DFT results

formula	space group	case	method	remark	result
monoclinic ZrO2	-	pair made of a Ti dopant on a Zr site and a Ca dopant on a Zr site, charge -1, spin 1/2, about C1 symmetry, nucleus: Zr with 7 O at 2.05 to 2.22 Å, 2.2 Å from the atom with the most spin	r2SCAN on HSE06 geometries	this charge is never the stable one	quadrupolar coupling constant of ⁹¹Zr -22.9 MHz; N↑ − N↓ in the atom's Voronoi cell -0.006 electrons
HfZrO4	Pc	Sc on Hf's site next to interstitial H, polar orthorhombic phase, Hf and Zr in alternate (001) planes, charge -1, spin 1/2, about C1 symmetry, nucleus: Zr with 7 O at 2.04 to 2.29 Å, 3.55 Å from the atom with the most spin	PBEsol on HSE06 geometries	not checked against measurements; this charge is never the stable one	quadrupolar coupling constant of ⁹¹Zr 20.3 MHz
tetragonal ZrSiO4	I41/amd	pair made of a La dopant on a Zr site and a La dopant on a Zr site, charge -1, spin 1/2, about Cs symmetry, nucleus: Zr with 8 O at 2.08 to 2.32 Å, 4.53 Å from the atom with the most spin	DD-PBE0 on HSE06 geometries	-	quadrupolar coupling constant of ⁹¹Zr -22.4 MHz; N↑ − N↓ in the atom's Voronoi cell -0.005 electrons